HSEsol gives ICl in P2_1/c an enthalpy of formation of -0.16 eV per atom. Experimentally, it has a formation enthalpy of -35 kJ/mol (monoclinic). HSE06, corrected for spin-orbit coupling predicts that schafarzikite (FeSb2O4) has an enthalpy of formation of -1.37 eV per atom.